Computed values

| Compound | Case | Functional | Remark | Result |
|---|---|---|---|---|
| a Ge dangling bond (backed by two Ge and one O) with added SH near the interface of HfO2 on Ge(001) | 0.3 Å into the Ge from interface 2, the lower (001) face of Ge against HfO2 | r2SCAN | one site in one model; one charge is only metastable; a lower structure may be missing; the passivant also bonds to other atoms; the same calculation in HSE06 missed its lab check | transition level above valence band of Ge (+2/+1) 0.39 eV |
| near-interface Ge vacancy in pseudomorphic Ge on Si(001) | depth 2.2 Å in Ge (interface 1), site coordinated by 4 Ge | HISS | one site in one model; the same calculation in HSE06 missed its lab check | transition level above valence band of Ge (0/-1) 0.18 eV; transition level above valence band of Ge (-1/-2) 0.51 eV |
| V_Ge near the GeO2/Ge(001) interface | depth 8.4 Å in Ge (interface 2), site coordinated by 4 Ge | r2SCAN | one site in one model; not converged with the cell's size; the same calculation in HSE06 missed its lab check | transition level above valence band of Ge (-1/-2) 0.00 eV |
| oxygen vacancy with added hydrogen near the interface between Al2O3 and (001) germanium | d = 0.4 Å from interface 1 (upper Ge(001)/a-Al2O3 interface) into amorphous Al2O3 | HSE06 | one site in one model; a metastable level; includes a wider rearrangement of the stack; its rebonding leaves an atom further out short of a bond; this method missed its lab check | transition level above valence band of Ge (0/-1) 0.09 eV |
| V_Ge near the SiO2/Ge(001) interface | depth 4.9 Å in Ge (interface 1), site coordinated by 4 Ge | HISS | one site in one model; one charge is only metastable; a nearby site is lower; a lower state of another sort isn't counted; not converged with the cell's size; the same calculation in HSE06 missed its lab check | transition level above valence band of Ge (-3/-4) 1.26 eV |